We ran r2SCAN+rVV10 on Zr2SeS2 [C2/m] and found that its computed energy gap is 0.0 eV.
When the Ge_Bi defect in Ba2ErBiO6 [C2/m] is calculated with the study of a defect (r2SCAN, against HSE06's band edges, with one trapped carrier's self-interaction removed), the E_f(defect) at EF = (EV + EC)/2 for the most favorable chemical potentials is 1.34 eV.
We ran r2SCAN+U on NbMoO4 [Cmmm] and found that its shear modulus μ is 84 GPa and its modulus of elasticity is 223 GPa.
When MgBeSn2As4 [I-42m] is calculated with r2SCAN+rVV10, the area-weighted mean surface energy from the Wulff construction is 0.89 J/m^2, the largest {hkl} Wulff area fraction is 51 %, the flatness of the Wulff construction is 1.055, the elongation of the Wulff shape is 1, the Wulff shape sphericity Ψ is 0.96 and the 5 nm particle formation energy is -0.142 eV atom⁻¹.
When Hf4ZrC4(201) surface [C2/m] is calculated with r2SCAN meta-GGA, the workfunction is 3.4 eV.
When PbZr2O2(103) surface [I4/mmm] is calculated with the study of adsorption in BEEF-vdW (on RPBE's structures), the BEEF-vdW ensemble uncertainty in the H adsorption energy is 0.10 eV.
When IrGa3(001) surface [P4_2/mnm] is calculated with r2SCAN meta-GGA (remark: may be polar), the surface energy σ is 0.9 J/m^2.
When Ni2In-type Zr2Al is calculated with r2SCAN meta-GGA, the elongation of the Wulff shape is 1, the flatness of the Wulff construction is 1, the largest {hkl} Wulff area fraction is 32.8 %, the area-weighted mean surface energy from the Wulff construction is 1.87 J/m^2, the 5 nm particle formation energy is -0.094 eV atom⁻¹ and the Wulff shape sphericity Ψ is 0.96.